Na6GeSe (P-6m2) | SCAN | calculated band gap E$_g$ 0.00 eV
ErFe₁₀Ge₂ (#129) | DFT (PBE) | E$_f$ -0.14 eV atom⁻¹